{"compound": "VRuAs", "space_group": "#216", "method": "DFT-r2SCAN", "strongest Raman line [cm-1]": 217, "strongest Raman line percent of area": 71, "strongest Raman line efficiency [×10⁻⁹ per cm per sr]": 9600, "total Raman efficiency [×10⁻⁹ per cm per sr]": 14000, "mean electronic permittivity": 25.44}
{"compound": "BaSF", "space_group": "C2/m", "method": "DFT-r2SCAN", "strongest Raman line [cm-1]": 162, "strongest Raman line percent of area": 25, "strongest Raman line efficiency [×10⁻⁹ per cm per sr]": 66, "total Raman efficiency [×10⁻⁹ per cm per sr]": 270, "mean electronic permittivity": 3.57}
{"compound": "ZnZrNb2O8", "space_group": "#3", "method": "DFT-r2SCAN", "strongest Raman line [cm-1]": 832, "strongest Raman line percent of area": 14, "strongest Raman line efficiency [×10⁻⁹ per cm per sr]": 240, "total Raman efficiency [×10⁻⁹ per cm per sr]": 1700, "mean electronic permittivity": 5.13}
{"compound": "AgMgGaSe3", "space_group": "#8", "method": "r²SCAN+rVV10 and r²SCAN", "strongest Raman line [cm-1]": 144, "strongest Raman line percent of area": 20, "strongest Raman line efficiency [×10⁻⁹ per cm per sr]": 1100, "total Raman efficiency [×10⁻⁹ per cm per sr]": 5200, "mean electronic permittivity": 6.31}